Computed values

Within RPBE//rev-vdW-DF2, CH2C* → CH2* + C* on W(110) is found to have an activation energy (Ea) relative to the adsorbed reactant state of 1.23 eV.
Within rev-vdW-DF2, Al(CH3)2 adsorbed on the Al/Co-terminated CoAl(110) surface (remark: some starts fell apart, so it may be short-lived) is found to have a Bader charge on the adsorbate (net) of 0.44 e, a ΔΦ upon adsorption (1 adsorbate per 0.91 nm²) of -0.01 eV and an ω_max of the adsorbate (harmonic) of 2981 cm^-1.
Within RPBE-D3//r²SCAN+rVV10, AlMe2Cl adsorbed on hydroxylated anatase TiO2(001), with 4.7 terminal OH per nm² (coverage 0.78 per nm², intact) (remark: not checked against measurements; the real surface's reconstruction is left out; at best metastable, as a reacted form is lower in r2SCAN+rVV10) is found to have an adsorption energy referenced to half a gas-phase [AlMe2Cl]2 molecule of -0.87 eV.
Within harmonic transition-state theory on r²SCAN+rVV10//rev-vdW-DF2, the reaction SiHCl3* → SiHCl2* + Cl* on Ir(111) (remark: the same calculation in rev-vdW-DF2 missed its lab check on barriers; it probably has a faster way to split; the saddle is mainly another motion than the bond's breaking) is found to have a log10 of the forward rate constant in s⁻¹ at 200 °C of 7.1, a log10 of the forward rate constant in s⁻¹ at 300 °C of 7.9, a log10 of the forward rate constant in s⁻¹ at 400 °C of 8.5, a lg(k_rev/s⁻¹) at 300 °C, site-normalised, unit coverages of -5.7 and a log10 of the reaction probability per incident gas molecule at 300 °C of -2.8.
Within r²SCAN ΔSCF on r²SCAN+rVV10 geometries, a surface Hf atom (bonded to 6 O, and to F of the adsorbate; 1.0 Å below the adsorbate-free surface's top heavy atom; one of 2 alike) beside the adsorbed product of the step MoF6 → MoF5* + F* on bare monoclinic HfO2(-111) (coverage 0.76 per nm²) (remark: its lab check passed, but had no case like this; the product may have lower forms; less sure for a transition metal in a compound) is found to have a XPS chemical shift of Hf 4f7/2 from the substrate component of 0.46 eV, a Hf 4f7/2 initial-state shift vs. the substrate line of 0.34 eV and a final-state contribution to the Hf 4f7/2 core-level shift relative to the substrate peak of 0.12 eV.
An In atom (bonded to 6 O; 3.96 Å from the defect) at interstitial H (charge -1; as H on metal; nearest metals Zn at 1.7 Å, In at 1.9 Å, Zn at 2.5 Å, Zn at 3.2 Å and In at 3.3 Å) in non-crystalline In-Zn oxide of metal composition In:Zn = 1:1 was studied in HSE06 on r²SCAN geometries (remark: such values missed their lab check, which had only other elements; a learned potential made the glass; usually not the lowest form at this charge), where its ¹¹⁵In quadrupolar coupling constant C_Q equals -167 MHz.
the gas-phase dissociative ionization e⁻ + Hf(NMe2)2(OH)2 → Hf(NMe2)(OH)2⁺ + NMe2 + 2 e⁻ was studied in r²SCAN-D4//ωB97X-D3(BJ) (remark: not checked against measurements), where its thermochemical threshold at 0 K equals 9.71 eV.
A free-standing (110) slab, 0.75 nm thick, of cobalt silicide (CoSi2) [Fm-3m, No. 225] (4 atomic layers, with 5 O atoms/nm² adsorbed in an ordered layer on the top face, 300 K, current along [001]) was studied in RPBE on rescaled r²SCAN geometries (remark: not checked against measurements), where its Sharvin conductance per unit width equals 5.08 G₀/nm, its ballistic conductance normalised to cross-sectional area equals 0.517 ×10¹⁵ S/m², its specific ballistic conductance (G/A) divided by its bulk value equals 0.657, its σ/σ_bulk in the constant relaxation time approximation with τ = τ_bulk equals 0.307 and its G_bal/G_bal,clean along the same crystal direction equals 0.796.
Within r²SCAN on r²SCAN+rVV10 geometries, an F atom (in F5W; bonded to W; 2.6 Å above the adsorbate-free surface's top heavy atom; one of 2 alike) of reacted WF6 (split into F5W (on O and Zr) and F (on Zr)) on bare monoclinic ZrO2(-111) (coverage 0.75 per nm²) (remark: other products may be lower) is found to have a ground-state Bader charge of F of -0.58 e, a q_Bader(F) with the core hole (hole charge included) of 0.05 e, an increase in the adsorbate's Bader electron population with the core hole (an overestimate of the charge transfer) of 0.36 and a highest minus lowest initial-state F 1s core-level shift (CLS) among like atoms of 0.37 eV.
Within r2SCAN, ZnO (P63mc) with Si on 1.39% of the Zn sites (5.9×10²⁰ cm⁻³) (periodic array of neutral dopants, at the undoped r2SCAN lattice) (remark: the same calculation in HSE06 missed its lab check) is found to have a SOC-induced change in the optical effective mass (undoped host, rigid-band approximation, same electron concentration) of 0.0 %.
Within rev-vdW-DF2, the reaction Mo(CH3)I3* → MoI3* + CH3* on Mo(110) (remark: this method puts whole depositions too far uphill; a bond is so stretched that an adsorbate may be little more than its pieces) is found to have a ΔE of reaction with adsorbates at infinite separation of -0.51 eV.
monoclinic (P21/c) ZrO2 with La on 3.12% of the cation sites, Gd on 3.12% of the cation sites and compensating vacancies on 1.56% of the O sites (stress-free, one quasi-random Zr30LaGdO63 cell) was studied in r²SCAN+rVV10 (remark: not checked against measurements), where its minimum pseudocubic lattice parameter equals 5.149 angstrom, its intermediate pseudocubic lattice parameter equals 5.259 angstrom and its longest cell edge in the pseudocubic setting equals 5.307 angstrom.
The etch reaction NiF2(s) + 2 HCl(g) → NiCl2(g) + 2 HF(g) of NiF2 bulk phase [P42/mnm] was studied in HSE06-D3(BJ)//r²SCAN+rVV10 (remark: only r2SCAN+rVV10 has a lab check's verdict), where its overall reaction energy, normalised to the number of atoms removed equals 2.04 eV.
A C atom (in C10H25HfN2O; bonded to 3 H and C; one of 5 alike) of the adsorbed product of the step O-Hf(NEtMe)3* + tBuOH → O-Hf(NEtMe)2(OtBu)* + HNEtMe (earlier: Hf(NEtMe)4 binds at O-H and loses NEtMe as HNEtMe) on α-cristobalite SiO2(101) surface with 4.9 single silanol groups per nm² (coverage 0.61 per nm²) was studied in HSE06 ΔSCF on r²SCAN+rVV10 geometries (remark: not checked against measurements; the product may have lower forms), where its core-level C 1s binding-energy shift (relative to C bonded to 3 H and C in gaseous tBuOH) equals -0.45 eV.
the gas-phase formation of MoH(O)2F and BH2F from MoO2F2 and BH3 via ligand exchange was studied in ωB97X-D3(BJ), where its r(Mo–F) of the reacting bond in the first reactant equals 1.84 angstrom, its MBO(Mo–F) for the reacting bond in the first reactant equals 0.82, its atomic charge of Mo in the first reactant from Hirshfeld population analysis equals 1.10 e, its length of the reacting B–H bond in the second reactant equals 1.20 angstrom, its Mayer bond order (MBO) of the reactive B–H bond in the second reactant equals 0.98 and its charge on the boron centre in the second reactant by Hirshfeld partitioning equals 0.18 e.
Within r²SCAN on PBEsol geometries, interstitial B at the 1/2⟨110⟩ edge dislocation in Al [Fm-3m] (Burgers vector 1/2⟨110⟩, line along ⟨112⟩, glide plane (111), one defect per 9.8 Å of line) (remark: this method missed its lab check) is found to have a binding energy to the dislocation (positive = attractive) of 0.62 eV.